Within ωB97M-V/SMD//B3LYP-D4, the aqueous cleavage of the Si-O bond of SiF3-OAs(OH)2 (a cluster model of arsenic-doped oxide) by water (3 further explicit waters, in pure water, associative path) (remark: this method missed its lab check; in ωB97M-V/SMD it lies below a neighboring minimum, so is no barrier from that side) is found to have a Gibbs energy ΔG of transition state 2 (transfer of hydrogen) relative to the infinitely separated reactants at 25 °C of 13.8 kJ/mol and a relative Gibbs energy of the third transition state (hydrogen transfer, 25 °C, separated reactants = 0) of 19.0 kJ/mol.

Within r²SCAN-D4/SMD//B3LYP-D4, the aqueous cleavage of the Si-O bond of Si(OSiH3)2F-OSiH3 (a cluster model of SiO2) by water (helped by NH4⁺) (3 further explicit waters, etchant at 1 mol/L, associative path) (remark: this method missed its lab check; in ωB97M-V/SMD it lies below a neighboring minimum, so is no barrier from that side) is found to have a Gibbs energy ΔG of transition state 2 (transfer of hydrogen) relative to the infinitely separated reactants at 25 °C of 47.0 kJ/mol, a relative Gibbs energy of the third transition state (hydrogen transfer, 25 °C, separated reactants = 0) of 53.9 kJ/mol and a TS4 Gibbs energy ΔG referenced to the separate reactants at 25 °C (Si–O bond rupture) of 60.9 kJ/mol.